DFT results

* hexagonal Pr3MnBi5 (P6_3/mcm, #193): GGA-PBE (remark: 4f levels left out) calculated band gap on the k-point mesh, which may exceed the true gap (0 if below 0.1 eV) 0.00 eV